Simulation summary

Q: What does DFT-HSE06 give for PbBi2ZrO6 (R3)?
A: The volume is 16.1 Å³ per atom.

Q: What does DFT (LDA) give for PdPtSe₂O₆ (P1̄, #2) (-1% uniaxial strain along [001])?
A: The hole mass (harmonic mean over directions) is 2.337 m_e.

Task: estimate the DFT-PBEsol result for Fe₅Zn₂Si (Cmmm, #65) (remark: not the ground state).
Answer: net magnetic moment 1.07 μB per atom

Q: What does MACE-MPA-0 (machine-learned potential) give for IrGe₂ (C2/m, #12)?
A: The volume is 16.9 Å³ per atom.

Q: What does HSE12s give for Pt2Si3 (P63/mmc) (+3% biaxial strain in the (10-10) plane)?
A: The theoretical band gap is 0.00 eV.

Task: estimate the LMBJ result for Y2ScInN4 (Cmmm).
Answer: theoretical band gap 1.84 eV

Task: estimate the DFT-r2SCAN result for LaPtSbO₆ (P3̄1c, #163) (remark: doubtful).
Answer: hole mass (harmonic mean over directions) 2.832 m_e

Task: estimate the DFT-PBEsol result for NiAuIn (Imma, #74).
Answer: theoretical band gap 0.00 eV